## amorphous InGaZnO4 generated with a cooling rate of 270 K/ps, O atom (bonded to 3 In and 1 Zn; 3.60 Å from the defect) at an O vacancy holding one H (charge +1; as H on metal; the missing O was bonded to 2 In and 2 Zn; nearest metals Zn at 1.7 Å, Zn at 2.0 Å, In at 2.1 Å, In at 3.0 Å and In at 3.5 Å)
HSE06 on r2SCAN geometries results
remark: such values missed their lab check; a learned potential made the glass
¹⁷O quadrupolar coupling constant C_Q: 3.64 MHz